DFT results

Crystal & Symmetry & Theory & Remark & Enthalpy of mixing ΔH_mix from the Amm2 end members Fr₂CuAgO₄ and Fr₂CuAgS₄ [meV per atom] \\
\hline
Ag1 Cu1 Fr2 O1 S3 & Cm & r²SCAN & doubtful: the cell and its end members may not have kept one structure & 24.33 \\